crystal & space group & case & theory & remark & E$_{f}$ [eV] \\
\hline
MgCd4Hg3S8 & P3m1 & neutral Hg-on-Cd antisite (site 4 of 4), 48-atom cell, from the pure elements & hybrid DFT (HSE06) & doubtful: it includes the strain energy of another functional's geometry & 1.09 \\
Cd$_{3}$ZnS$_{3}$Te & P1 & neutral vacant Zn site (next to 4 S), pure-element reservoirs, 32-atom supercell & MS0 & doubtful: it includes the strain energy of another functional's geometry & 3.61 \\
Pt$_{9}$Cu$_{2}$Ga & P4/mmm & neutral vacant Cu site, pure-element reservoirs, 48-atom supercell & DFT (r2SCAN) & - & 1.08 \\
Pt$_{7}$PdGe$_{2}$Si$_{6}$ & Pm & neutral vacant Ge site (next to 6 Pt and 2 Si), pure-element reservoirs, 32-atom supercell & DFT (r2SCAN) & - & 0.51 \\
RuPtNi$_{2}$Al$_{2}$ & P4mm & neutral Al antisite on the Ni site (13-fold site), pure-element reservoirs, 24-atom supercell & DFT-PBEsol & - & -0.37 \\
Sn$_{2}$Pt$_{2}$S$_{7}$Te & Cm & neutral Te antisite on the Sn site (next to 5 S and 1 Te), pure-element reservoirs, 24-atom supercell & PET-OMat-S+D3(BJ) (machine-learned potential) & - & 1.65 \\
BaSi2-type strontium digermanide & - & neutral vacant Ge site (site 1 of 3), 24-site supercell, μ_Ge at the Ge-rich limit & TM & doubtful: it includes the strain energy of another functional's geometry & 1.66 \\
Mo6AgSe8 & R-3 & neutral Ag-on-Se antisite (next to 1 Ag and 3 Mo), 30-atom cell, from the pure elements & DFT-PBEsol & - & 2.72 \\
Hf$_{4}$AuC$_{2}$S & P-6m2 & neutral vacant S site, pure-element reservoirs, 32-atom supercell & PET-MAD-S 1.6 (machine-learned potential) & - & 4.47 \\
Ca$_{2}$RhPt$_{3}$Ga$_{4}$ & P-4m2 & neutral C interstitial, pure-element reservoirs, 30-atom supercell & DFT-PBEsol & - & 2.71 \\
Ba$_{3}$LaFe$_{2}$O$_{9}$ & P-3m1 & neutral vacant Ba site (9-fold site), pure-element reservoirs, 30-atom supercell & hybrid DFT (HSE06) & doubtful: it includes the strain energy of another functional's geometry & 8.47 \\
TaPt & Pmma & neutral Pt antisite on the Ta site (site 1 of 2), 24-site supercell, μ_Ta at the Ta-rich limit & DFT-PBEsol & - & 1.83 \\